DFT results

ordered Hf0.5Ti0.5Si2 (010) (Amm2), 7.2 Å thick layer by r2SCAN → work function φ 4.57 eV
Mg3P2 (11-20) (P-3m1), 10.3 Å thick layer by HSEsol → theoretical direct band gap 1.465 eV; vs experiment: bulk Mg3P2 (Ia-3): band gap = 1.6 eV (approximate value)